O dangling bond singly back-bonded to Si near the interface of SiO<sub>2</sub> on an Si(111) substrate, depth in a-SiO<sub>2</sub> = 4.2 Å, relative to interface 1
functional: HSE06 hybrid DFT
remark: one site in one model; the defect moves or rebonds away from this site; its rebonding leaves an atom further out short of a bond; this method missed its lab check
(+1/0) charge transition level above the Si VBM: 0.22 eV
(+1/0) charge transition level below the CBM of Si: 0.90 eV
(+1/0) charge transition level above the a-SiO<sub>2</sub> VBM: 3.77 eV
E<sub>C</sub> − E<sub>t</sub> (+1/0, a-SiO<sub>2</sub>): 3.70 eV